isolated system of two neutral lutetium atoms, lowest-lying state found, unrestricted orbitals by scalar-relativistic PBE0 (remark: unlike r2SCAN's) → net number of unpaired spins (1.2 Å apart) 4, net number of unpaired spins (1.8 Å apart) 0.00, net number of unpaired spins (2 Å apart) 2, net number of unpaired spins (2.2 Å apart) 4
diffusion of Br along the Rh(111)–α-Al2O3(0001) coincidence boundary, Al2O3 being Al-terminated, surface cell ratio 3:1, misorientation 30°, ε1 = -2.2% and ε2 = -2.2% in Al2O3 by GGA-PBEsol (remark: the same calculation in r2SCAN missed its lab check; an idealized interface; the cell's two interfaces act on each other across the thin layer) → migration barrier of the pair of substitutional Br and a vacancy on Rh sites (along [-101]) 2.28 eV, migration barrier of the pair of substitutional Br and a vacancy on Rh sites (along [1-21]) 2.28 eV
α-quartz SiO2(10-10) with 7.6 vicinal silanol groups per nm², reaction O-H* + AlMe3 → O-AlMe2* + CH4 (first ligand exchange), 1.31 nm² surface cell by RPBE//r2SCAN+rVV10 (remark: not checked against measurements) → adsorption energy before reaction (negative if bound) -0.08 eV, reaction energy (from the separated reactants to the separated products) -1.96 eV, reaction energy (from the separated reactants to the adsorbed products, before desorption) -1.83 eV, desorption energy of the gaseous product -0.13 eV
loss of one F atom from adsorbed BF2 to the Ir(100) surface, leaving BF* and F* by harmonic transition-state theory on r2SCAN+rVV10//rev-vdW-DF2 (remark: the same calculation in rev-vdW-DF2 missed its lab check on barriers) → log10 of the forward rate constant in s⁻¹ (200 °C) 4.9, log10 of the forward rate constant in s⁻¹ (300 °C) 6.2, log10 of the forward rate constant in s⁻¹ (400 °C) 7.0, log10 of the backward rate constant in s⁻¹ (300 °C, per site at unit coverages) 7.1
a Si vacancy near the interface of nitrided SiO2 on the polar faces of 4H-SiC, 6.4 Å into the 4H-SiC from interface 2, the C face, (000-1), of 4H-SiC against nitrided SiO2, at a site bonded to 4 C by HISS (remark: one site in one model; shallow levels aren't counted; the defect moves or rebonds away from this site) → stable charge with the Fermi level at the VBM of 4H-SiC 2 e, stable charge with the Fermi level at the CBM of 4H-SiC -4 e
excess Mo atom in non-crystalline TeO2, EF at midgap by r²SCAN (remark: not checked against measurements; a learned potential made the glass; no lower charge was tried) → most stable charge state 0.00 e
OH on GaN(10-10) with full NH2 coverage of the top Ga atoms and full H coverage of the top N atoms (one per atom), associative (non-dissociative) adsorption at 1.01 nm⁻² by r2SCAN+rVV10 (remark: at best metastable, as a reacted form is lower in r2SCAN+rVV10) → deformation energy of the surface 1.68 eV, deformation energy of the adsorbate 0.01 eV, interaction energy of the deformed adsorbate and surface -2.61 eV, nonlocal dispersion term of the adsorption energy -0.11 eV, zero-point energy change on adsorption 0.10 eV, highest harmonic wavenumber of the adsorbate 3829 cm-1
C (Fd-3m), As on C's site next to Be on C's site, charge 0, spin 1/2, about C3v symmetry, nucleus: Be with 3 C at 1.62 Å and 1 As at 1.89 Å, part of the defect, 1.89 Å from the atom with the most spin by HSE → isotropic ⁹Be hyperfine coupling a -52.4 MHz, axial ⁹Be hyperfine coupling b (A∥ = a + 2b) -1.47 MHz, quadrupole coupling eQVzz/h of ⁹Be 2.20 MHz, field-gradient asymmetry η 0.00, net spin on the atom (in its Voronoi cell) 0.127 electrons, net s spin on the atom (in its PAW sphere) 0.033 electrons
bixbyite In2O3 (#206), nitrogen–zinc defect pair (N_O–Zn_In), lowest formation energy configuration for each q by HSE (remark: an unsure charge correction; not checked against measurements) → pressure coefficient of the transition level's height above the valence band (+4/+3) -36 meV/GPa, pressure coefficient of the transition level's depth below the conduction band (+4/+3) 73 meV/GPa
the reaction O2* → 2 O* on Ru(10-15) precovered with 2.4 Me-amd per nm², 1.69 nm² cell, Me-amd: N,N'-dimethylacetamidinate by r2SCAN+rVV10//rev-vdW-DF2 (remark: not checked against measurements; an adsorbed state may be short-lived; it may split as it lands) → reaction energy (each species adsorbed separately) -3.79 eV
unsupported (111) nanosheet comprising 6 cationic layers of orthorhombic Pca21-ZrO2, polar axis along c, 1×2 supercell (92 Å²) with 2 OH⁻ adsorbed on the positive surface and 2 H⁺ on the negative surface, 2 La substituting for Zr and 1 oxygen vacancy, dopants in the outermost cation layer of the positive polar surface by PBEsol on r2SCAN+rVV10 geometries (remark: not checked against measurements) → solution energy (taking up hexagonal La2O3 and giving off monoclinic ZrO2) -1.475 eV per La
(01-12) CrF3 at the fivefold site, top Cr atom (originally bonded to 5 F) carrying 1 CH3 (the surface has 1 F fewer), 1.27 nm² surface cell by r2SCAN+rVV10 → Bader charge of the Cr atom 1.84 e, total Bader charge of the ligands -0.33 e, outward displacement of the Cr atom 0.24 Å, length of the Cr atom's shortest bond to the surface 1.93 Å, number of the Cr atom's remaining bonds to the surface 5
parallel bilayer of MoSi2N4 in AbBcBbA AbBcBbA stacking, out-of-plane pressure of 2 GPa, stacking labeled bottom to top, anions in uppercase by HSE06-D3(BJ) on r2SCAN+rVV10 geometries (remark: not checked against measurements; sensitive to the layer spacing, which this method didn't relax) → energy (enthalpy) relative to AbBcBbA BcCaCcB stacking 128.01 meV per unit cell
clean TiN(100) surface, I atom (in I3Si; bonded to Si) of reacted SiI4 (split into I3Si (on Ti) and I (on Ti)), at a coverage of 0.86/nm² by r2SCAN ΔSCF on r2SCAN+rVV10 geometries (remark: not checked against measurements; other products may be lower) → initial-state part of the I 3d5/2 shift (relative to I bonded to Si in gaseous SiI4, after adding the adsorbate-free surface's work function) -1.84 eV
polar o-ZrO2 co-doped on the cation sublattice with Ba (3.12%) and Mo (3.12%), fully relaxed, one Zr30BaMoO64 SQS, uniform switching through the tetragonal P4_2/nmc structure by r²SCAN (remark: not checked against measurements) → switching barrier 21.8 meV per formula unit, energy of the reversed state relative to the start, with the dopants left in place -13.2 meV per formula unit, spontaneous polarization (half the charge switched along c) 44.7 μC/cm²
decomposition of surface-bound CH3N(CH3)CH2CH2 to surface-bound N(CH3)2 and C2H4 on aluminum-terminated Ni2Al3(10-11) by optB88-vdW//rev-vdW-DF2 (remark: the same calculation in rev-vdW-DF2 missed its lab check) → activation barrier from the adsorbed reactant 1.17 eV
aqueous reaction of the HF2⁻ ion with SnF3-NHSn(OH)3 (a model cluster for the oxidised surface of tin nitride) that breaks the Sn–N bond, pathway with the entering group first bound to the metal, at 1 M etchant with 3 more explicit waters by ωB97M-V/C-PCM//B3LYP-D4 (remark: this method missed its lab check; includes the metal's uptake of water; the metal may hold too few waters; forms with a further bridge, which can be much lower, were left out) → Gibbs energy of the product complex relative to the separated reactants (25 °C) -275.3 kJ/mol
indium gallium oxide (amorphous, 1 In per 2 Ga), O atom (bonded to 2 In and 1 Ga; 2.43 Å from the defect) at an O vacancy holding two H (charge 0; as two H on metals; the missing O was bonded to 2 Ga; nearest metals Ga at 1.7 Å, Ga at 1.9 Å, Ga at 2.6 Å, In at 3.4 Å and In at 3.5 Å) by LAK on r2SCAN geometries (remark: such values missed their lab check; a learned potential made the glass; includes a lasting rearrangement of the glass) → quadrupole coupling C_Q of ¹⁷O 5.11 MHz
Al-substituted polar orthorhombic Hf0.5Zr0.5O2 with Al on 12.5% of cation sites and 3.12% of the O sites vacant to compensate it, 0% biaxial strain relative to the polar phase's (111) plane, lowest-energy orientation for this phase, one Hf14Zr14Al4O62 SQS cell by r2SCAN+rVV10 (remark: the best-oriented polar phase is strongly distorted) → volume per cation site 32.84 Å³, mean in-plane stress (positive if tensile) -0.3 GPa
clean AlN (10-10) facet, reaction Ga(C2H5)3(g) → Ga(C2H5)2* + C2H5* (dissociative adsorption; Ga(C2H5)2 goes to the N atom and C2H5 to the Al atom) at two top atoms that face each other across a trough (bare Al and bare N), 1.23 nm² surface cell by rev-vdW-DF2//r2SCAN+rVV10 (remark: not checked against measurements) → adsorption energy before reaction (negative if bound) -2.22 eV, reaction energy (from the separated reactants to the product) -2.11 eV
Mo(110) (clean), band of the torsion of CH3 bonded to three Mo (mixed with the rock of CH3 bonded to three Mo; one mode per cell) at the reacting site after the step AlMe3 → AlMe2* + Me*, cell area 1.1 nm² by r2SCAN+rVV10 (remark: such values missed their lab check in r2SCAN+rVV10; the product may have lower forms) → harmonic wavenumber 480 cm-1, harmonic wavenumber with D in place of H 342 cm-1
InSb (F-43m) at a substitutional S doping level of 2.3×10²⁰ cm⁻³ (Sb-site dopant fraction x = 1.56%), periodic dopant array, charge state q = 0, cell fixed to the undoped r2SCAN+rVV10 lattice, no SOC by LAK on r2SCAN geometries (remark: not checked against measurements) → shift of the valence band edge on doping (aligned at the host's cores) -0.031 eV, spectral weight kept by the valence band edge 97 %, share of the valence band edge on S 0.3 %, shift of the conduction band edge on doping (aligned at the host's cores) -0.144 eV, spectral weight kept by the conduction band edge 85 %, share of the conduction band edge on S 1.7 %
indium gallium oxide (amorphous, 1 In per 5 Ga), O atom (bonded to 1 In and 2 Ga; 2.89 Å from the defect) at an O vacancy holding one H (charge -1; as H on metal; the missing O was bonded to 3 Ga; nearest metals Ga at 1.6 Å, Ga at 1.8 Å, Ga at 2.5 Å, Ga at 3.4 Å and Ga at 3.6 Å) by r²SCAN (remark: such values missed their lab check; a learned potential made the glass; metals trap two of the electrons, and in HSE06 such forms are almost never as stable as charge +1) → quadrupole coupling C_Q of ¹⁷O 5.39 MHz, field-gradient asymmetry η 0.35
elementary step Si3H8(ads) + Br(ads) → SiH3SiH2SiH2(ads) + HBr(ads) on Si-terminated Mo3Si(110) at a precoverage of 7.4 Br nm⁻², surface cell area 1.35 nm² by harmonic transition-state theory on optB88-vdW//rev-vdW-DF2 (remark: the same calculation in rev-vdW-DF2 missed its lab check on clean surfaces' barriers; it may split as it lands; the barrier may be too high, as the path starts above the reactants' lowest state; the layer rearranges into a higher form than its reference, and a lower one may exist) → log10 of the forward rate constant in s⁻¹ (200 °C, per site at unit coverages) -13.5, log10 of the forward rate constant in s⁻¹ (300 °C, per site at unit coverages) -9.3, log10 of the forward rate constant in s⁻¹ (400 °C, per site at unit coverages) -6.4
single platinum atom on the (0001) face of osmium by RPBE (remark: the same calculation in r2SCAN+rVV10 missed its lab check on barriers) → hopping diffusion barrier in the easiest direction 0.315 eV
(111) surface of germanium with every outermost atom terminated by a single hydrogen atom, etch step (*Ge)Ge(OH)3 + H2O(g) → *GeH + Ge(OH)4(g) (H2O breaking the last Ge-Ge back bond), 1.25 nm² surface cell by HSE06-D3(BJ)//r2SCAN+rVV10 (remark: r2SCAN+rVV10 missed its lab check on barriers) → activation barrier (from the adsorbed state) 1.86 eV, transition-state energy (relative to the separated reactants) 1.38 eV, reverse barrier (from the adsorbed products) 1.16 eV
hexagonal La2O3 (#164), nitrogen–nitrogen defect pair (N_O–N_O), charge +3, spin 1/2, on the O site with 4 La at a mean 2.39 Å and the O site with 4 La at a mean 2.39 Å, about Ci symmetry, nucleus: La with 6 O at 2.34 to 2.64 Å and 1 N at 2.99 Å, 2.99 Å from the atom with the most spin, mean of 2 alike by HSE (remark: the isotropic part lacks core polarization) → isotropic ¹³⁹La hyperfine coupling a -3.43 MHz, axial ¹³⁹La hyperfine coupling b (A∥ = a + 2b) -0.24 MHz
interstitial H in amorphous Sn-Zn oxide (Sn:Zn = 1:1), Fermi level at the conduction band minimum, against ½H2 by HSE06 (relaxed in HSE06) (remark: a learned potential made the glass; the activation energy is too high, to judge by measurements on In-Ga-Zn oxides) → standard deviation over samples of the lowest formation energy plus long-range migration barrier (charge +1) 0.08 eV
the reaction SiH2I2* → SiHI2* + H* on Si-terminated MnP-type RhSi(011) (axes b < a < c) precovered with 10.1 F per nm², 1.58 nm² cell by RPBE//rev-vdW-DF2 (remark: the layer has a lower arrangement that the search missed; the barrier may be too high, as the path starts above the reactants' lowest state; the surface itself rearranges; counts from the reactant's rearranged layer; the top may be too high, as its layer is in a higher form than the reactant's; may include a further rebuilding of the surface) → energy of the transition state relative to the gas-phase reactant 2.41 eV
alpha-Al2O3 (#167), silicon–silicon defect pair (Si_Al–Si_Al), charge -1, spin 1/2, about C3 symmetry, nucleus: Al with 6 O at 1.84 to 2.03 Å, 3.16 Å from the atom with the most spin, mean of 3 alike by r2SCAN on HSE06 geometries (remark: this charge is never the stable one; the isotropic part lacks core polarization) → isotropic ²⁷Al hyperfine coupling a 7.78 MHz, axial ²⁷Al hyperfine coupling b (A∥ = a + 2b) 0.74 MHz
gaseous Sb(SiMe3)Cl2, name: dichloro(trimethylsilyl)antimony by G0W0@ωB97X-D3(BJ)//ωB97X-D3(BJ) (remark: not checked against measurements) → binding energy of occupied level 2 (counted from the highest, with levels of like energy grouped) 10.9 eV, binding energy of occupied level 3 (counted from the highest, with levels of like energy grouped) 11.3 eV, binding energy of occupied level 4 (counted from the highest, with levels of like energy grouped) 11.4 eV, binding energy of occupied level 5 (counted from the highest, with levels of like energy grouped) 11.5 eV, binding energy of occupied level 6 (counted from the highest, with levels of like energy grouped) 12.1 eV, binding energy of occupied level 7 (counted from the highest, with levels of like energy grouped) 12.4 eV
In-Ga-Zn oxide (amorphous, 2:3:1 metal atomic ratio), O atom (bonded to 1 In, 1 Ga and 1 Zn at 1.84 to 2.20 Å), pristine, quenched model 6 by r²SCAN (remark: such values missed their lab check; a learned potential made the glass) → quadrupole coupling C_Q of ¹⁷O 4.23 MHz, field-gradient asymmetry η 0.72